{"compound": "rocksalt GeC", "method": "r²SCAN+D3(BJ)", "ΔE_f [eV/atom]": 1.2}
{"compound": "Au₃In₃N₂As₂", "space_group": "P4mm", "method": "PBEsol", "ΔE_f [eV/atom]": 0.5}